Simulation summary

HISS gives ordered MnAl₂.₅Ga₀.₅ (Cmmm) (remark: doubtful) an energy of mixing from MnAl3 and MnGa3 in the I4/mmm structure of -0.633 meV/atom.